DFT results

Formula & Space group & System & Functional & Remark & Result \\
\hline
CdGaSbTe & R3m & (10-14) surface & r²SCAN & - & surface energy γ 0.51 J/m2 \\
Fe3Rh4Ge & Im-3m & - & r²SCAN & - & bulk modulus K 220 GPa \\
Sr2CeO4 (distrontium cerate) & Pbam & (111) facet & r²SCAN & - & surface energy γ 0.90 J/m2 \\
Y4Ir2Cl & R-3m & (0001) surface & RPBE & on (0001), next to Ir and Y & DFT-RPBE N2 dissociation barrier relative to the adsorbed molecule 1.11 eV; dissociative adsorption barrier of gas-phase N2 (RPBE) 0.87 eV; dissociative chemisorption energy of N2 with fragments on neighbouring sites at the RPBE level -0.87 eV; transition-state energy ETS for dissociative adsorption of N2 with the RPBE functional 0.872 eV \\
scheelite hafnium germanate & - & neutral missing O atom, under oxygen-rich conditions & HSE06 & - & formation energy 4.30 eV \\
CdSb4Te7 & P-3m1 & - & HSE06+D3 & - & E_f -0.17 eV/atom \\
La3AlTe6 & Cmc21 & - & r²SCAN & - & bulk modulus K 38 GPa \\
Bi3FeO6 & Cmc2_1 & (110) facet & HSE06, as a correction to r2SCAN & the crystal distorts in a learned potential & HSE06 electron affinity 2.79 eV; IP (HSE06) 5.86 eV \\